DFT results

r2SCAN+rVV10//rev-vdW-DF2 run on the reaction Ru(C6H6)(chd)* + O* → Ru(cyclo[CH2CHCHCHCHCH])(C6H6)* + OH* on Ru(10-15), chd: 1,3-cyclohexadiene (remark: this method puts whole depositions too far uphill) finished: reaction energy at infinite separation of the adsorbed species = -1.71 eV
r2SCAN+rVV10 run on adsorbate-free Mo(110), etch step CCl4(g) → CCl (on 3 Mo) + 3 Cl (each on 3 Mo) (CCl4 breaking its C-Cl bond), 1.12 nm² supercell (remark: not checked against measurements) finished: energy change from the separated reactants to the product = -9.67 eV
r2SCAN+rVV10 run on adsorbate-free Rh(111), etch step HBr(g) → Br (on 3 Rh) + H (on 3 Rh) (HBr breaking its H-Br bond), 0.99 nm² supercell (remark: not checked against measurements; r2SCAN+rVV10's magnetism here may be an artefact) finished: energy change from the separated reactants to the product = -2.54 eV
rev-vdW-DF2//r2SCAN+rVV10 run on non-crystalline SiO2 with 4.1 surface OH groups per square nanometer, reaction [C4H10O3P]* + Mo(CO)6 → [C4H10O3P]Mo(CO)5* + CO at a full inhibitor layer of butylphosphonic acid (bound by BuPO3H2 + OH* → PC4H10O3* + H2O; 3.4 per nm²), surface cell area 1.45 nm² (remark: not checked against measurements; one patch of a glass that a learned potential made; the separated products may be too high; the slab has a lower form) finished: ΔEr for non-interacting reactants going to non-interacting products = 0.67 eV
HSE06-D3(BJ)//r2SCAN+rVV10 with a ωB97M-V cluster correction run on H-covered Si(111), reaction SnCl4(g) + H* → SnCl3* + HCl(g) (exchange with a surface group; the two bonds swap partners) at a surface Si atom, 1.15 nm² cell (remark: not checked against measurements; other bonds change too) finished: final-state energy with the by-product desorbed, referenced to the isolated reactants = -0.36 eV, net energy change for adsorption plus surface reaction, starting from separated reactants and excluding product desorption = -0.61 eV, energy of desorption of the volatile reaction product = 0.25 eV